{"compound": "L10 CoPd", "system": "without spin polarization", "method": "DFT (r2SCAN)", "electronic DOS in a window of about ±0.4 eV centered on the Fermi energy [states/eV per atom]": 2.214, "total energy with respect to the ferromagnetically initialised solution [meV per Co atom]": 839.8}
{"compound": "ordered Sn0.2Si0.8C", "space_group": "R3m, #160", "system": "+2.25% shear deformation between [1-100] and [0001]", "method": "DFT (PBE)", "orientationally averaged effective hole mass (harmonic average) [m0]": 0.612, "strain energy [meV per atom]": 2.278, "shear stress σs [GPa]": 2.804}
{"compound": "orthorhombic AgCl2Cs", "method": "PET-MAD-S 1.6 (machine-learned potential)", "formation energy [eV per atom]": -1.48}
{"compound": "NiPd", "space_group": "Pm-3m", "method": "DFT (LDA)", "remark": "doubtful", "volume [Å³ per atom]": 12.2}